Calculated properties

HSE run on O vacancy in a stack of orthorhombic Hf0.5Zr0.5O2 between W(001) electrodes, 4.0 Å from the electrode's outer plane at interface 2, in the orthorhombic Hf0.5Zr0.5O2, at a site bonded to 1 Hf + 2 Zr, 7.5×10¹³ per cm² (remark: one site in one model) finished: shortest distance across the vacancy, Zr-Hf = 3.17 Å